Ti₅Re₄Al [No. 166], spin-orbit: if heavy by Ziman's formula (on r2SCAN's electron-phonon coupling, with PBEsol's spin-orbit correction) → (1/ρ)(dρ/dT) of the phonon-limited resistivity at 300 K in r2SCAN with any SOC correction 0.385 % per K
K₄MnBr₆ [No. 167] by r2SCAN → largest site-resolved magnetic moment 4.53 μ_B, Js 0.00 T, energy by which FM order is favored over the best competing order -1 meV per magnetic atom